First-principles data

formula & space group & case & theory & remark & result \\
\hline
single Ta atom on Se-deficient freestanding monolayer 1T-PtSe$_{2}$, with a closest pair of Se atoms removed from the top and bottom surfaces & - & - & RPBE on r2SCAN+rVV10 geometries & the same calculation in r2SCAN+rVV10 missed its lab check; may not be converged; a lower state that displaces an atom of the sheet isn't counted & binding strength at the deepest site, measured from the isolated atom (positive if bound) 7.16 eV \\
gaseous Mo(PF3)4 & - & name: tetrakis(trifluorophosphine)molybdenum & ωB97X-D3(BJ) & - & ZPVE 1.194 eV \\
CHCC* → CH* + C2* on Si-terminated NiSi$_{2}$(111) & - & - & optB88-vdW//rev-vdW-DF2 & the same calculation in rev-vdW-DF2 missed its lab check; the surface itself rearranges; a much lower path may exist & E$_{TS}$ − E$_{IS}$, with the adsorbed reactant as initial state 1.89 eV \\
pristine NiAl (110) facet & - & N atom (bonded to 2 H and N, and to Al of the surface) of intact adsorbed N2H4, coverage 1.08 × 10¹⁴ cm⁻² & RPBE ΔSCF on r2SCAN+rVV10 geometries & not checked against measurements & N 1s core-level shift relative to N bonded to 2 H and one N in gas-phase N$_{2}$H$_{4}$ after adding the work function of the adsorbate-free surface -0.47 eV \\
non-crystalline In–Ga–Zn oxide with [In]:[Ga]:[Zn] = 3:1:1 & - & O atom (neighbours Zn at 1.99 Å (which has 4 O), In at 2.14 Å (6 O), In at 2.23 Å (6 O), In at 2.35 Å (6 O)), sample 2, generated by quenching, no defect introduced, smeared by 1 eV, energy axis anchored to the peak position measured for ZnO & r2SCAN with half a core hole & not checked against measurements; a learned potential made the glass & X-ray absorption cross-section σ at O K-edge peak 1 of 3 0.98 Mb; cross section at the 2nd of 3 maxima in the O K-edge NEXAFS 1.19 Mb; O K-edge NEXAFS cross section at the 3rd of 3 maxima 0.77 Mb \\
amorphous phase of SiO$_{2}$ & - & one H2O molecule, lowest-energy solute site in one amorphous cell, centred 2.94 Å from the nearest atom of the solute-free host, minimum solute–host separation r(H–O) = 2.23 Å & rev-vdW-DF2 on r2SCAN+rVV10 geometries & not checked against measurements; a learned potential made the glass & solution energy E$_{sol}$ (gas-phase reference, negative = bound) -0.50 eV \\
GaAs (gallium arsenide) & F$\bar{4}$3m & interstitial H at the As core of the 30° Shockley partial, Burgers vector 1/6⟨112⟩, line along ⟨110⟩, glide plane (111), core structure: glide set, with its core atoms paired along the line, one defect per 16.0 Å of line & DFT (r2SCAN) & this method missed its lab check in Si; includes the potential of a charged line, which depends on the cell & E$_{b}$ to the dislocation (E$_{b}$ > 0 attractive), E$_{F}$ at midgap, q$_{core}$ = -1, q$_{bulk}$ = +1 1.41 eV; defect–dislocation binding energy for q = -1, positive for attraction 1.85 eV \\
the hcp Ru(0001) / Al-terminated θ-CuAl2(110) junction & - & listed from the bottom up, matched at 3:1 surface cells, strained by up to 2.3%, close-packed rows parallel & DFT (r2SCAN) & this method missed its lab check; an idealized interface & W$_{ad}$ (CuAl$_{2}$ on Ru) 3.64 J/m2 \\
CH$_{3}$CHOH(ads) → CH$_{2}$CHOH(ads) + H(ads) on the Mo(110) surface & - & - & harmonic transition-state theory on rev-vdW-DF2 & this method missed its lab check on barriers & log10 of the forward rate constant in s⁻¹ at 200 °C 10.2; log10 of the forward rate constant in s⁻¹ at 300 °C 10.7; log10 of the forward rate constant in s⁻¹ at 400 °C 11.0; log10 of the reverse reaction rate per site in s⁻¹ at unit coverages and 300 °C 5.0 \\
H$_{2}$O(a) + O(a) → 2 OH(a) step on the CoAl(110) slab with both Al and Co in the terminating layer & - & - & harmonic transition-state theory on optB88-vdW//rev-vdW-DF2 & the same calculation in rev-vdW-DF2 missed its lab check on barriers & log10 of the reverse reaction rate per site in s⁻¹ at unit coverages and 300 °C 10.4 \\
one adsorbed W atom on an Cu(100) substrate & - & without surface reaction & DFT (PBEsol) & the same calculation in r2SCAN+rVV10 missed its lab check & adatom binding energy E$_{b}$, free-atom reference (positive = bound) 4.15 eV \\
free-standing HfO$_{2}$(111) (cubic P$\bar{4}$3m parent phase, thickness of 5 cation layers) & - & at +3% biaxial strain, bare, held to its symmetry & r2SCAN on r2SCAN+rVV10 geometries & not checked against measurements & energy of the equally strained parent crystal relative to the unstrained bulk monoclinic (P21/c) phase 217.7 meV per cation \\
substitutional Cl on Al sites at the (101)[010] symmetric tilt grain boundary of θ-phase CuAl$_{2}$ & - & solute on the most highly compressed Al site, 0.92 nm² of boundary per solute atom & DFT (r2SCAN) & not checked against measurements; a lower structure of the clean boundary exists; the solute relaxes over 1 Å off that site & solute segregation energy, referenced to a substitutional site in bulk CuAl$_{2}$ (negative values favour segregation) -0.43 eV \\
Al & Fm$\bar{3}$m & Mg-O pair (Mg on Al's site and interstitial O), periodic simulation cell of 108 sites & DFT (r2SCAN) & not checked against measurements & binding energy (most stable structure identified, positive for attraction and negative for repulsion) 0.221 eV \\
dissociative attachment process e + HfCl(NH$_{2}$) → Cl⁻ + Hf(NH$_{2}$) in the gas phase & - & - & PBE0-D3(BJ)//ωB97X-D3(BJ) & not checked against measurements; the spin-orbit correction may lower a closed shell slightly too much & 0 K thermochemical threshold energy 1.68 eV \\
diamond cubic Si & - & chlorine–vacancy defect pair (Cl$_{\mathrm{i}}$–V$_{\mathrm{Si}}$), charge-state-specific ground-state geometry & DFT (r2SCAN) & the spin is unsure & Ω$_{rel}$ for q = +1 with E$_{F}$ at the valence-band maximum 10.6 Å³; relaxation volume in charge state +1 with the Fermi level at the conduction band minimum 7.8 Å³; biaxial strain coefficient of the defect formation energy ((001) plane, tensile positive), lowest value over all orientations, charge state +1, Fermi energy at the valence-band edge -104 meV/%; biaxial strain coefficient of the defect formation energy ((001) plane, tensile positive), highest value over all orientations, charge state +1, Fermi energy at the valence-band edge -36 meV/%; strain derivative of the defect formation energy for uniaxial stress along [110] (tensile strain positive), charge state +1, E$_{F}$ at the VBM, minimum over defect orientations -49 meV/%; maximum strain derivative of the defect formation energy over orientations, uniaxial tension along [110], charge state +1, Fermi level at the VBM 4 meV/% \\
the gas-phase dissociation SnMe3(CH2Ph) → SnMe2(CH2Ph) + CH3 & - & - & PBE0-D3(BJ)//ωB97X-D3(BJ) & not checked against measurements & BDE at 0 K 2.83 eV \\
H_i close to the Si(110)–SiO$_{2}$ boundary & - & 3.4 Å into the Si from interface 2, bonded to 2 Si at charge +1, bonded to 1 Si at charge -1, Fermi level at the VBM of Si, against H2 molecules & HISS & one site in one model; its depth differs with its charge; not checked against measurements & defect formation energy in charge state +1 0.48 eV; defect formation energy in charge state -1 2.82 eV \\
iron–rubidium neutral-atom pair in isolation & - & lowest state found, E(AB) − E(A) − E(B) & scalar-relativistic MP2 & not checked against measurements; far from CCSD(T), as second order isn't enough & interatomic potential at 1.3 Å 26.10 eV; interatomic potential at 1.4 Å 16.54 eV \\
atomic I adsorbed on Ru/Si-terminated CsCl-type RuSi(110) & - & - & r2SCAN+rVV10//rev-vdW-DF2 & the same calculation in rev-vdW-DF2 missed its lab check & ΔE$_{ads}$ (negative for stable adsorption) -2.78 eV; ΔE$_{form}$ (ref. HI(g) and H$_{2}$(g)) -1.69 eV \\
gaseous IrCp(CO)(PH3) & - & name: carbonyl(cyclopentadienyl)(phosphine)iridium & binary-encounter-Bethe (BEB) theory on Hartree-Fock orbitals with an ωB97M-V threshold & not checked against measurements; Hartree-Fock's electronic state may differ from DFT's & total electron impact ionisation cross-section at 8 eV 0.297 Å²; total electron impact ionisation cross-section at 10 eV 0.980 Å²; total electron impact ionisation cross-section at 12 eV 2.31 Å²; total electron impact ionisation cross-section at 15 eV 4.50 Å²; total electron impact ionisation cross-section at 20 eV 9.26 Å²; total electron impact ionisation cross-section at 30 eV 16.5 Å² \\
an isolated pair of neutral Zr and Ba atoms & - & lowest electronic state found, relative to the separate atoms & scalar-relativistic MP2 & not checked against measurements & interatomic potential at 1.4 Å 59.18 eV; interatomic potential at 1.5 Å 39.79 eV; interatomic potential at 1.6 Å 26.60 eV; interatomic potential at 1.8 Å 11.45 eV; interatomic potential at 2 Å 4.242 eV; interatomic potential at 2.2 Å 0.930 eV \\
Ge–O bond rupture in Ge(OH)$_{3}$-OH on reaction with HF in aqueous medium & - & 3 extra explicit H2O, [etchant] = 1 M, associative pathway & LC-ωPBE-D3(BJ)/SMD//B3LYP-D4 & this method missed its lab check & free energy of the product complex with respect to the isolated reactants at 25 °C 3.6 kJ mol⁻¹ \\
BaNi$_{2}$Ge$_{2}$ (barium nickel germanide) & I4/mmm & at the r2SCAN equilibrium geometry & r2SCAN with spin–orbit coupling + Boltzmann transport with a constant mean free path & the same calculation in r2SCAN missed its lab check; so anisotropic that a polycrystal's value can lie far from the mean & 1/(e·abs(mean R$_{H}$)) at 295 K 4.81 ×10²² cm⁻³; Hall mobility μ$_{H}$ at 295 K per nanometer of mean free path 0.947 cm2/V·s \\
tetragonal (P42/nmc) Hf$_{0.5}$Zr$_{0.5}$O$_{2}$ co-doped with La on 3.12% and Y on 3.12% of the cation sites, with compensating vacancies on 1.56% of the O sites & - & unstressed, disorder represented by a single Hf$_{15}$Zr$_{15}$LaYO$_{63}$ quasirandom cell & DFT (r2SCAN) & not checked against measurements; the tetragonal cell is distorted, and is tetragonal only on average; the cell is held, and may deform if free & ⟨ε$_{∞}$⟩ 4.82 \\
gas-phase reaction Co(iPr-amd)2 → Co(iPr-amd)(CH3) + CH3CH(CH3)NC(CH3)NCHCH3 & - & iPr-amd: N,N'-diisopropylacetamidinate & PBE0-D3(BJ) & the same calculation in ωB97M-V missed its lab check on main-group barriers; the saddle lies below the separated products & transition-state enthalpy relative to reactants at 298 K, one step 209.0 kJ mol⁻¹; ΔS‡ at 298 K and 1 bar for one step -24 J/(mol K) \\
adsorbed CH$_{3}$CH$_{2}$CH$_{3}$ on Si-terminated C54-TiSi$_{2}$(111) & - & - & rev-vdW-DF2 & - & ΔZPE of adsorption 0.01 eV; sum of net atomic Bader charges over the adsorbate -0.05 e; ΔΦ upon adsorption (1 adsorbate per 1.36 nm²) -0.07 eV; highest adsorbate normal-mode frequency (harmonic approximation) 2993 1/cm \\
O_i in a-In$_{2}$O$_{3}$ & - & charge 0, as a peroxide ion, with O bonded to In at 2.15 Å, In at 2.40 Å, and O bonded to In at 2.20 Å, In at 2.23 Å, In at 2.26 Å & DFT (r2SCAN) & a learned potential made the glass & O–O bond distance 1.484 Å; highest local vibrational mode frequency of the defect (harmonic, frozen host) 842 1/cm; Bader charge averaged over those O atoms -0.72 e \\
the reaction Al(N(CH3)2)(Cp)* → Al(N(CH3)2)* + (Cp)* on Al-terminated RuAl(100) & - & - & harmonic transition-state theory on r2SCAN+rVV10//rev-vdW-DF2 & the same calculation in rev-vdW-DF2 missed its lab check on barriers & log10 of the forward rate constant in s⁻¹ at 200 °C 6.1; log10 of the forward rate constant in s⁻¹ at 300 °C 7.3; log10 of the forward rate constant in s⁻¹ at 400 °C 8.1; log10 of the reverse reaction rate per site in s⁻¹ at unit coverages and 300 °C 9.7 \\
lanthanum–thallium neutral-atom pair in isolation & - & lowest state found, E(AB) − E(A) − E(B) & scalar-relativistic MP2 & not checked against measurements; lacks spin-orbit coupling, which matters here & interatomic potential at 1.2 Å 157.7 eV; interatomic potential at 1.3 Å 105.9 eV; interatomic potential at 1.4 Å 72.39 eV; interatomic potential at 1.5 Å 49.94 eV; interatomic potential at 1.6 Å 34.54 eV; interatomic potential at 1.8 Å 16.24 eV \\
F in place of one N atom 4.3 Å below the TiN(100) surface & - & - & r2SCAN+rVV10 on rescaled rev-vdW-DF2 geometries & the same calculation in rev-vdW-DF2 missed its lab check on pure metals & substitution energy (F taken from gaseous HF minus ½ H2, N returned to gaseous NH3 minus 3/2 H2) 1.73 eV \\
amorphous Al$_{2}$O$_{3}$ surface with an OH density of 7.2 nm⁻² & - & reaction MoF6 → MoF5* + F* at a full inhibitor layer of ethanol (bound by EtOH + OH* → C2H5O* + H2O; 5.4 per nm²), 1.11 nm² surface unit cell & r2SCAN+rVV10 & one patch of a glass that a learned potential made; the slab has a lower form & Bader charge of the reacting O atom at the transition state -1.45 e; Bader charge of the reacting Al atom at the transition state 2.61 e; Bader charge of the reacting Mo atom at the transition state 3.09 e; Bader charge of the reacting F atom at the transition state -0.81 e \\